a CuInP2S6-type monolayer of CuBiP2S6, in a form with no polar shift, on its own relaxed lattice by r2SCAN+rVV10 (remark: not checked against measurements) => ΔE relative to the polar state 245.87 meV per 10-atom cell
monolayer CuLaP2S6 in the CuInP2S6 structure, in a form with the mobile ion in the middle plane, moved towards the other metal, on the polar form's lattice by DFT-PBEsol (remark: not checked against measurements) => ΔE relative to the polar state 248.62 meV per 10-atom cell
monolayer CuYP2Se6 in the CuInP2S6 structure, in a form that is antipolar, with alternate rows of cells reversed, on the polar form's lattice by r2SCAN+rVV10 (remark: not checked against measurements) => ΔE relative to the polar state -27.1 meV per 10-atom cell
monolayer AgLaP2S6 in the CuInP2S6 structure, in a form with no polar shift, on its own relaxed lattice by DFT-r2SCAN (remark: not checked against measurements) => ΔE relative to the polar state 88.7 meV per 10-atom cell
monolayer CuBiP2Se6 in the CuInP2S6 structure, in a form with no polar shift, on the polar form's lattice by HSE06 on r2SCAN+rVV10 geometries (remark: not checked against measurements) => ΔE relative to the polar state 85.96 meV per 10-atom cell